DFT results

compound	space group	case	method	remark	result
Na6SnWO8	No. 3	(001) biaxial strain, ε = +2.4%	DFT (PBEsol)	-	longest distance from O to its first shell of neighbours 2.430 Å; strain normal to the (001) plane -0.751 %
Pb3TiZr2O9	No. 65	pressurized to 3 GPa	DFT (r2SCAN)	-	longest distance from O to its first shell of neighbours 2.167 Å; change in volume -1.762 %
Ba3Al2TiO8	No. 8	(001) biaxial strain, ε = +0.5%	DFT (PBEsol)	-	longest distance from O to its first shell of neighbours 2.065 Å; strain normal to the (001) plane -0.527 %
WRuO4	No. 65	-	DFT (PBEsol)	-	longest distance from O to its first shell of neighbours 2.013 Å
NiCdO4	No. 38	pressurized to 5 GPa	PBE+D3(BJ)	-	longest distance from O to its first shell of neighbours 2.492 Å; change in volume -3.368 %
orthorhombic perovskite barium titanium oxide	-	(001) biaxial strain, ε = -1.2%	DFT (PBEsol)	-	longest distance from O to its first shell of neighbours 1.964 Å; strain normal to the (001) plane 0.659 %
H2SeO4	P212121	-0.5% uniaxial strain along [010]	r²SCAN+D3(BJ)	-	longest distance from O to its first shell of neighbours 1.624 Å; mean transverse strain 0.119 %
CaCdS2O8	Amm2	-1.2% uniaxial strain along [100]	DFT (PBEsol)	-	longest distance from O to its first shell of neighbours 1.491 Å; mean transverse strain 0.267 %
Hf2TaGeO8	No. 25	pressurized to 1.5 GPa	DFT (PBEsol)	-	longest distance from O to its first shell of neighbours 2.637 Å; change in volume -0.859 %
Ba3ZrTi2O9	Cmmm	-	DFT (PBE)	-	longest distance from O to its first shell of neighbours 2.122 Å
ScTaO2	No. 58	(100) biaxial strain, ε = -0.5%	DFT (PBEsol)	-	longest distance from O to its first shell of neighbours 2.241 Å; strain normal to the (100) plane 0.297 %
SiCO4	No. 5	pressurized to 2.5 GPa	DFT (PBEsol)	-	longest distance from O to its first shell of neighbours 1.614 Å; change in volume -8.807 %
YCrO3	Pnma	-	DFT (PBEsol)	not the ground state	longest distance from O to its first shell of neighbours 2.271 Å
Ce3ZrO8	No. 15	(010) biaxial strain, ε = +2.4%	DFT (PBEsol)	-	longest distance from O to its first shell of neighbours 2.810 Å; strain normal to the (010) plane -1.085 %
GeSiN2O	No. 4	(100) biaxial strain, ε = +2%	DFT (PBE)	doubtful	longest distance from O to its first shell of neighbours 1.782 Å
silicon dioxide	No. 33	-3% uniaxial strain parallel to [001]	DFT (PBE)	-	longest distance from O to its first shell of neighbours 1.626 Å; mean transverse strain 0.154 %